ε-Cu3Sn (Pmmn), (100) surface, 8.5 Å film by PBEsol => WF 4.70 eV
monoclinic WCrSi4(010) (C2/m, monoclinic), 9.4 Å thin film by r²SCAN (remark: doubtful) => WF 4.91 eV
YCl, substitutional S impurity at the Cl site (S_Cl) in a sheet, 25% S-doped by LDA (remark: doubtful) => WF 4.14 eV
TaW, (100) slab, ~11 Å thick, outermost Ta replaced by Mo by PBEsol => WF 4.12 eV
monoclinic TaAsP(100) (C2/m, monoclinic), 11.9 Å thin film by PBEsol => WF 4.72 eV
hexagonal MgPb3(11-20) (P-6m2, hexagonal), 3.5 Å thin film by optB88-vdW => WF 3.70 eV
SnAsSe3, substitutional Ga impurity at the Sn site (Ga_Sn) in a sheet, 1 out of 6 by HSE06 (remark: doubtful: the step to a band edge, which was taken from another method's bands, may not hold here) => WF 4.80 eV
Sc2Al, (10-10) slab, ~13 Å thick, outermost Sc replaced by Mg by PBE => WF 4.26 eV